Computed values

compound  symmetry  case  method  remark  result
wurtzite gallium nitride  P63mc, #186  (Mn_{Ga}–F_{N}) defect complex, most stable configuration of each charge state  DD-r²SCAN  not checked against measurements  ΔV_rel (q = +1, EF = EV) 8.3 Å^3; relaxation volume ΔV_rel of the +1 charge state, Fermi energy at the conduction band edge 14.4 Å^3; gradient of formation energy against tensile biaxial strain, (001) plane, charge +1, p-type limit (EF at VBM) -201 meV/%; lowest slope of formation energy vs. tensile strain among defect orientations, uniaxial stress along [100], charge +1, Fermi level at the valence band maximum -72 meV/%; upper limit over orientations of the formation energy vs. tensile strain slope, uniaxial stress along [100], charge +1, Fermi energy at the valence band edge -65 meV/%
diamond cubic silicon  Fd-3m, #227  (Ni_{i}–Zn_{Si}) defect complex, most stable configuration of each charge state  HSE06  -  ΔV_rel (q = -1, EF = EV) 8.6 Å^3; relaxation volume ΔV_rel of the -1 charge state, Fermi energy at the conduction band edge 11.4 Å^3; minimum dE_f/dε over defect orientations for biaxial tensile strain in the (001) plane, q = -1, EF at the VBM -78 meV/%; upper bound over defect orientations of the formation energy change per unit tensile biaxial strain in the (001) plane, charge -1, Fermi level at VBM -43 meV/%; lowest slope of formation energy vs. tensile strain among defect orientations, uniaxial stress along [110], charge -1, Fermi level at the valence band maximum -53 meV/%; upper limit over orientations of the formation energy vs. tensile strain slope, uniaxial stress along [110], charge -1, Fermi energy at the valence band edge 13 meV/%
tungsten disilicide (WSi2)  I4/mmm, #139  Si_{W} center  r2SCAN  -  Ω_rel (supercell size: 300 sites) 3.1 Å^3; Bader net charge of the silicon atom in the antisite defect 0.03 e
CuAu-type In0.5Ga0.5As  -  Ni_{Ga} center, ordered alloy, lowest-energy configuration for each charge state  HSE06  not checked against measurements  ΔV_rel (q = -1, EF = EV) -4.9 Å^3; relaxation volume ΔV_rel of the -1 charge state, Fermi energy at the conduction band edge -21.6 Å^3; gradient of formation energy against tensile biaxial strain, (001) plane, charge -1, p-type limit (EF at VBM) 24 meV/%; lower limit over orientations of the formation energy vs. tensile strain slope, [100] uniaxial stress in the tetragonal setting, charge -1, Fermi energy at the valence band edge -9 meV/%; formation energy change per unit tensile strain under uniaxial stress along [100] (tetragonal axes), highest value over orientations, q = -1, EF at the valence band maximum 33 meV/%